## In₄PAsSb₂ in P3m1, Bi-for-As substitution (BiAs), substituted fraction x = 1/4
r2SCAN+rVV10 results
calculated energy of the lowest unoccupied state relative to the highest occupied state: 0.000 eV